Simulation summary

We ran PET-MAD-S 1.6 (machine-learned potential) on ZrScGe4 (Amm2, no. 38) and found that its volume is 18.4 Å³ per atom.
We ran r2SCAN meta-GGA on a neutral Ag vacancy in MgAgCl3 (P21/m) (40-atom cell, from the pure elements) and found that its formation energy is 1.45 eV.
We ran r2SCAN meta-GGA on the (100) surface of LaVNiP2 (I-4m2) (7.6 Å film) and found that its largest spin moment on one atom is 2.037 μB.
We ran PET-OMat-S (machine-learned potential) on the In2AgSc3(10-10) surface (P-3m1, no. 164) (thickness t = 8.5 Å) and found that its surface energy is 1.05 J/m².
We ran BLYP+D3(BJ) on the CdLiCsO2(010) surface (P-1, no. 2) (thickness t = 22.5 Å) and found that its electron affinity is 1.69 eV.
We ran mTASK on the AlZnPS(11-20) surface (R3m, no. 160) (thickness t = 9.6 Å) and found that its ionization energy is 6.10 eV.
We ran DFT-LDA on a neutral missing nickel atom (v_Ni) in Ni3Mg2As (R-3m, no. 166) (24-atom supercell, elemental reference states) (remark: doubtful: it includes the strain energy of another functional's geometry) and found that its formation energy is 1.26 eV.
When germanium replacing gallium (Ge_Ga) (next to 1 In, 2 S and 1 Se) in a sheet of Ga3In3SSe5 (1/9 substitution) is calculated with HSE06 hybrid DFT (remark: doubtful: it includes the strain energy of another functional's geometry), the substitution energy is 1.85 eV.
When the (001) surface of LiInSi2O6 (C2/c) (5.1 Å film) is calculated with HSE06 hybrid DFT, the computed smallest direct gap is 2.928 eV.
We ran r2SCAN+rVV10 on yttrium replacing lanthanum (Y_La) in SnFeLa2O6 (R-3, no. 148) (1/6 substitution) (remark: not the ground state) and found that its computed widest gap near the Fermi level is 1.095 eV and its computed gap between filled and empty levels is 0.822 eV.
We ran r2SCAN+rVV10 on rhenium replacing iron (Re_Fe) in L12 Fe3Ge (1/24 substitution) and found that its density of states within about 0.4 eV of the Fermi level is 0.472 states/eV per atom, its spin polarisation near the Fermi level is -11.95 %, its net spin moment of the cell is 59.47 μB and its largest spin moment on one atom is 2.778 μB.
When the Al2GaTi3(100) surface (C2/m, no. 12) (thickness t = 4.2 Å) is calculated with r2SCAN meta-GGA, the mean distance to the nearest neighbour is 2.761 Å, the distance between the film's outermost nuclei is 2.925 Å and the shortest distance between two atoms is 2.745 Å.